DFT results

crystal  space group  method  result
KNaCuP  P21/m  r2SCAN  VB1–VB2 splitting 0.00 eV
Sc4Mn4Si7  No. 139  r2SCAN  atomic volume 14.9 Å3/atom
MoNi6Au  No. 123  r2SCAN  bulk elastic modulus 222 GPa
Li5MnH8  No. 65  r2SCAN shifted to the HSE06 gap  long-wavelength limit of the optical refractive index n_∞ 1.77; ion-clamped dielectric constant 3.14; index of refraction at 589 nm 1.81; zero-frequency electronic birefringence Δn(0) 0.045; birefringence at 589 nm 0.050; Abbe's number 26
K2RaF4  I41/amd  HSE06  calculated smallest direct gap 7.57 eV; calculated E_g (with SOC) 7.33 eV; calculated minimum direct band gap with spin-orbit coupling 7.33 eV
Ba6Mn5O15  No. 155  r2SCAN+U  maximum sphere-projected spin moment 4.19 μB
SrInAl  No. 62  r2SCAN  ⟨V_Bader⟩(Sr) 21.0 Å³; ⟨V_Bader⟩(In) 36.0 Å³; ⟨V_Bader⟩(Al) 25.0 Å³
NaCuCrTe3  P21/m  r2SCAN+rVV10  magnetization 0.21 T; Fermi-level spin polarization 36 %